Compound  Case  Method  Remark  ¹⁷O quadrupolar coupling constant C_Q [MHz]
low-density amorphous InGaZnO4 (5.53 g/cm³)  O atom (bonded to 3 In and 1 Zn; 3.53 Å from the defect) at an O vacancy holding two H (charge 0; as two H on metals; the missing O was bonded to 4 In; nearest metals In at 2.1 Å, In at 2.3 Å, In at 2.3 Å, In at 2.5 Å and Zn at 3.5 Å)  LAK on r2SCAN geometries  such values missed their lab check; a learned potential made the glass; the structure isn't a minimum in HSE06  2.46